DFT results

r2SCAN+U shifted to the HSE06 gap gives CrCoLi2O4 (P2/m, monoclinic) an onset of direct absorption at 1 per μm of 3.86 eV, a calculated onset above band gap of 0.20 eV, an onset of direct absorption at 10 per μm of 4.01 eV, a direct absorption at 589 nm of 0.00 per μm and an efficiency of an ideal solar cell 0.5 μm thick by direct absorption of 0.2 %.
r2SCAN shifted to the HSE06 gap gives titanium(IV) carbonate (Ti(CO3)2) (P21/c, monoclinic) an onset of direct absorption at 1 per μm of 3.98 eV, a calculated onset above band gap of 0.44 eV, an onset of direct absorption at 10 per μm of 4.34 eV, a direct absorption at 589 nm of 0.00 per μm and an efficiency of an ideal solar cell 0.5 μm thick by direct absorption of 0.3 %.
r2SCAN+rVV10 shifted to the HSE06 gap gives C8H7N3OS (P21/c) an onset of direct absorption at 1 per μm of 3.29 eV, a calculated onset above band gap of 0.47 eV, an onset of direct absorption at 10 per μm of 3.29 eV, a direct absorption at 589 nm of 0.00 per μm and an efficiency of an ideal solar cell 0.5 μm thick by direct absorption of 1.9 %.
r2SCAN+rVV10 shifted to the HSE06 gap predicts that CaNaCl3 (R-3, rhombohedral) has an onset of direct absorption at 1 per μm of 7.06 eV, a calculated onset above band gap of 0.08 eV, an onset of direct absorption at 10 per μm of 7.50 eV, a direct absorption at 589 nm of 0.00 per μm and an efficiency of an ideal solar cell 0.5 μm thick by direct absorption of 0.0 %.
r2SCAN+U shifted to the HSE06 gap predicts that V3Li2SbO8 (R-3m, rhombohedral) has an onset of direct absorption at 1 per μm of 3.01 eV, a calculated onset above band gap of 0.01 eV, an onset of direct absorption at 10 per μm of 3.01 eV, a direct absorption at 589 nm of 0.00 per μm and an efficiency of an ideal solar cell 0.5 μm thick by direct absorption of 4.4 %.
r2SCAN shifted to the HSE06 gap predicts that Mg3BO5H2F (Pm, monoclinic) has an onset of direct absorption at 1 per μm of 6.18 eV, a calculated onset above band gap of 0.37 eV, an onset of direct absorption at 10 per μm of 8.89 eV, a direct absorption at 589 nm of 0.00 per μm and an efficiency of an ideal solar cell 0.5 μm thick by direct absorption of 0.0 %.
r2SCAN shifted to the HSE06 gap gives EuNaSiO4 (Pnma, orthorhombic) an onset of direct absorption at 1 per μm of 3.52 eV, a calculated onset above band gap of 0.10 eV, an onset of direct absorption at 10 per μm of 3.61 eV, a direct absorption at 589 nm of 0.00 per μm and an efficiency of an ideal solar cell 0.5 μm thick by direct absorption of 1.2 %.
r2SCAN+U shifted to the HSE06 gap gives PbCrF5 (C2/c) an onset of direct absorption at 1 per μm of 5.46 eV, a calculated onset above band gap of 0.55 eV, an onset of direct absorption at 10 per μm of 6.58 eV, a direct absorption at 589 nm of 0.00 per μm and an efficiency of an ideal solar cell 0.5 μm thick by direct absorption of 0.0 %.
r2SCAN+rVV10 shifted to the HSE06 gap gives InHoBa3S6 (R-3c, rhombohedral) (remark: 4f levels left out) an onset of direct absorption at 1 per μm of 3.72 eV, a calculated onset above band gap of 0.24 eV, an onset of direct absorption at 10 per μm of 3.84 eV, a direct absorption at 589 nm of 0.00 per μm and an efficiency of an ideal solar cell 0.5 μm thick by direct absorption of 0.5 %.
r2SCAN+rVV10 shifted to the HSE06 gap gives ThLiCsS3 (Cmcm, orthorhombic) an onset of direct absorption at 1 per μm of 3.95 eV, a calculated onset above band gap of 0.25 eV, an onset of direct absorption at 10 per μm of 4.23 eV, a direct absorption at 589 nm of 0.00 per μm and an efficiency of an ideal solar cell 0.5 μm thick by direct absorption of 0.1 %.
r2SCAN+rVV10 shifted to the HSE06 gap predicts that ordered LaBr2.5Cl0.5 (Pm, monoclinic) has an onset of direct absorption at 1 per μm of 4.83 eV, a calculated onset above band gap of 0.11 eV, an onset of direct absorption at 10 per μm of 4.94 eV, a direct absorption at 589 nm of 0.00 per μm and an efficiency of an ideal solar cell 0.5 μm thick by direct absorption of 0.0 %.
r2SCAN shifted to the HSE06 gap gives Cs3PdF6 (P4/mnc) an onset of direct absorption at 1 per μm of 3.05 eV, a calculated onset above band gap of 0.14 eV, an onset of direct absorption at 10 per μm of 3.45 eV, a direct absorption at 589 nm of 0.00 per μm and an efficiency of an ideal solar cell 0.5 μm thick by direct absorption of 1.5 %.
r2SCAN+rVV10 shifted to the HSE06 gap gives Ag2CsI3 (Pnma, orthorhombic) an onset of direct absorption at 1 per μm of 3.39 eV, a calculated onset above band gap of 0.04 eV, an onset of direct absorption at 10 per μm of 4.07 eV, a direct absorption at 589 nm of 0.00 per μm and an efficiency of an ideal solar cell 0.5 μm thick by direct absorption of 1.7 %.
r2SCAN shifted to the HSE06 gap gives ReLiK2O4 (I-4, tetragonal) an onset of direct absorption at 1 per μm of 3.06 eV, a calculated onset above band gap of 0.10 eV, an onset of direct absorption at 10 per μm of 3.10 eV, a direct absorption at 589 nm of 0.00 per μm and an efficiency of an ideal solar cell 0.5 μm thick by direct absorption of 3.3 %.
r2SCAN shifted to the HSE06 gap predicts that RbKReH9 (Pnma) has an onset of direct absorption at 1 per μm of 6.33 eV, a calculated onset above band gap of 0.04 eV, an onset of direct absorption at 10 per μm of 6.62 eV, a direct absorption at 589 nm of 0.00 per μm and an efficiency of an ideal solar cell 0.5 μm thick by direct absorption of 0.0 %.
r2SCAN shifted to the HSE06 gap + SOC predicts that Pb2BO3Br (P321, trigonal) has an onset of direct absorption at 1 per μm of 4.00 eV, a calculated onset above band gap of 0.09 eV, an onset of direct absorption at 10 per μm of 4.21 eV, a direct absorption at 589 nm of 0.00 per μm and an efficiency of an ideal solar cell 0.5 μm thick by direct absorption of 0.0 %.
r2SCAN+rVV10 shifted to the HSE06 gap gives Fr2PCl5 (I4mm, tetragonal) an onset of direct absorption at 1 per μm of 4.11 eV, a calculated onset above band gap of 0.17 eV, an onset of direct absorption at 10 per μm of 4.17 eV, a direct absorption at 589 nm of 0.00 per μm and an efficiency of an ideal solar cell 0.5 μm thick by direct absorption of 0.0 %.
r2SCAN shifted to the HSE06 gap predicts that Na3InV2O8 (C2/m) has an onset of direct absorption at 1 per μm of 5.08 eV, a calculated onset above band gap of 0.19 eV, an onset of direct absorption at 10 per μm of 5.31 eV, a direct absorption at 589 nm of 0.00 per μm and an efficiency of an ideal solar cell 0.5 μm thick by direct absorption of 0.0 %.
r2SCAN+rVV10 shifted to the HSE06 gap predicts that C10H9NO3S (P-1, triclinic) has an onset of direct absorption at 1 per μm of 4.56 eV, a calculated onset above band gap of 0.02 eV, an onset of direct absorption at 10 per μm of 4.80 eV, a direct absorption at 589 nm of 0.00 per μm and an efficiency of an ideal solar cell 0.5 μm thick by direct absorption of 0.0 %.
r2SCAN shifted to the HSE06 gap predicts that N-melilite (Y2Si3O3N4) has an onset of direct absorption at 1 per μm of 4.83 eV, a calculated onset above band gap of 0.74 eV, an onset of direct absorption at 10 per μm of 5.37 eV, a direct absorption at 589 nm of 0.00 per μm and an efficiency of an ideal solar cell 0.5 μm thick by direct absorption of 0.0 %.
r2SCAN+rVV10 shifted to the HSE06 gap predicts that C10H10Cl6OZr (P-1) has an onset of direct absorption at 1 per μm of 3.71 eV, a calculated onset above band gap of 0.03 eV, an onset of direct absorption at 10 per μm of 3.78 eV, a direct absorption at 589 nm of 0.00 per μm and an efficiency of an ideal solar cell 0.5 μm thick by direct absorption of 0.5 %.
r2SCAN+U shifted to the HSE06 gap predicts that CrCaF6 (R-3, rhombohedral) has an onset of direct absorption at 1 per μm of 3.35 eV, a calculated onset above band gap of 0.13 eV, an onset of direct absorption at 10 per μm of 5.26 eV, a direct absorption at 589 nm of 0.00 per μm and an efficiency of an ideal solar cell 0.5 μm thick by direct absorption of 1.0 %.
r2SCAN+rVV10 shifted to the HSE06 gap gives BaHgBr4 (I41/a) an onset of direct absorption at 1 per μm of 3.51 eV, a calculated onset above band gap of 0.02 eV, an onset of direct absorption at 10 per μm of 3.87 eV, a direct absorption at 589 nm of 0.00 per μm and an efficiency of an ideal solar cell 0.5 μm thick by direct absorption of 1.2 %.
r2SCAN+rVV10 shifted to the HSE06 gap predicts that C4H6N2O7SSr (P-1, triclinic) has an onset of direct absorption at 1 per μm of 4.49 eV, a calculated onset above band gap of 0.07 eV, an onset of direct absorption at 10 per μm of 4.57 eV, a direct absorption at 589 nm of 0.00 per μm and an efficiency of an ideal solar cell 0.5 μm thick by direct absorption of 0.0 %.